| crystal | symmetry | theory | result |
|---|---|---|---|
| AgCl6K2Tl | No. 14 | r2SCAN+rVV10 | electrons per atom (filled shells, K 3p) 6.0; band centre from the valence band top (filled shells, K 3p) -12.23 eV; electrons per atom (filled shells, Tl 6s) 1.1; band centre from the valence band top (filled shells, Tl 6s) -6.52 eV; electrons per atom (filled shells, Tl 6p) 1.3; electrons per atom (filled shells, Ag 4d) 9.8 |
| TiSeS | P2/m | r2SCAN+rVV10 | electrons per atom (filled shells, Ti 3d) 2.6; band centre from the Fermi level (filled shells, Ti 3d) -3.19 eV; electrons per atom (filled shells, Se 4p) 4.4; band centre from the Fermi level (filled shells, Se 4p) -2.87 eV; electrons per atom (filled shells, S 3p) 4.6; band centre from the Fermi level (filled shells, S 3p) -3.26 eV |
| CrS4Y2 | No. 29 | r²SCAN | electrons per atom (filled shells, Y 4d) 1.7; electrons per atom (filled shells, Cr 3d) 4.7; band centre from the valence band top (filled shells, Cr 3d) -1.98 eV; electrons per atom (filled shells, S 3p) 4.8; band centre from the valence band top (filled shells, S 3p) -3.69 eV |
| C22H20CoN6O10 | No. 2 | r2SCAN+rVV10 | electrons per atom (filled shells, N 2p) 3.5; band centre from the valence band top (filled shells, N 2p) -5.71 eV; electrons per atom (filled shells, H 1s) 0.6; band centre from the valence band top (filled shells, H 1s) -7.61 eV |
| Co3Ni4Rh | No. 12 | r²SCAN | electrons per atom (filled shells, Co 3d) 7.7; band centre from the Fermi level (filled shells, Co 3d) -2.90 eV; electrons per atom (filled shells, Ni 3d) 8.8; band centre from the Fermi level (filled shells, Ni 3d) -2.36 eV; electrons per atom (filled shells, Rh 4d) 8.3; band centre from the Fermi level (filled shells, Rh 4d) -3.38 eV |
| GeNO2 | No. 6 | r2SCAN+rVV10 | electrons per atom (filled shells, Ge 4s) 0.5; band centre from the valence band top (filled shells, Ge 4s) -7.32 eV; electrons per atom (filled shells, Ge 4p) 1.0; band centre from the valence band top (filled shells, Ge 4p) -4.05 eV; electrons per atom (filled shells, O 2p) 5.0; band centre from the valence band top (filled shells, O 2p) -2.23 eV |
| AgMnOSe | No. 129 | r²SCAN | electrons per atom (filled shells, Se 4p) 4.8; band centre from the Fermi level (filled shells, Se 4p) -2.68 eV |
| BiPd | No. 14 | r²SCAN | electrons per atom (filled shells, Pd 4d) 9.4; band centre from the Fermi level (filled shells, Pd 4d) -3.03 eV; electrons per atom (filled shells, Bi 6s) 1.9; band centre from the Fermi level (filled shells, Bi 6s) -10.95 eV; electrons per atom (filled shells, Bi 6p) 3.1; band centre from the Fermi level (filled shells, Bi 6p) -3.47 eV |
| NaTl2InI6 | R3 | r2SCAN+rVV10 | electrons per atom (filled shells, I 5p) 5.3; band centre from the valence band top (filled shells, I 5p) -1.32 eV |
| Ag4Mg5Zr | No. 123 | r²SCAN | electrons per atom (filled shells, Zr 4d) 3.5; band centre from the Fermi level (filled shells, Zr 4d) -1.19 eV; electrons per atom (filled shells, Ag 4d) 9.9; band centre from the Fermi level (filled shells, Ag 4d) -5.34 eV |
| InPdZr6 | No. 139 | r²SCAN | electrons per atom (filled shells, In 5p) 2.4; band centre from the Fermi level (filled shells, In 5p) -2.62 eV |
| In3Mg3Sn2 | No. 47 | r²SCAN | electrons per atom (filled shells, Sn 5p) 3.1; band centre from the Fermi level (filled shells, Sn 5p) -2.93 eV |
| GaPt12Zr3 | No. 123 | r²SCAN | electrons per atom (filled shells, Ga 4p) 2.1; band centre from the Fermi level (filled shells, Ga 4p) -4.96 eV |
| BaRu4Sn6 | No. 121 | r²SCAN | electrons per atom (filled shells, Ba 5p) 5.9; band centre from the Fermi level (filled shells, Ba 5p) -13.05 eV; electrons per atom (filled shells, Ru 4d) 7.6; band centre from the Fermi level (filled shells, Ru 4d) -1.88 eV; electrons per atom (filled shells, Sn 5s) 1.5; band centre from the Fermi level (filled shells, Sn 5s) -7.10 eV |
| NiPtPuU | No. 216 | r²SCAN | electrons per atom (filled shells, U 6d) 2.8; band centre from the Fermi level (filled shells, U 6d) -3.16 eV; electrons per atom (filled shells, U 5f) 3.0; band centre from the Fermi level (filled shells, U 5f) -1.23 eV; electrons per atom (filled shells, Pu 6d) 2.6; band centre from the Fermi level (filled shells, Pu 6d) -2.88 eV |
| MgRu2Si | Cmcm | r²SCAN | electrons per atom (filled shells, Ru 4d) 7.7; band centre from the Fermi level (filled shells, Ru 4d) -2.50 eV; electrons per atom (filled shells, Si 3p) 2.7; band centre from the Fermi level (filled shells, Si 3p) -4.30 eV |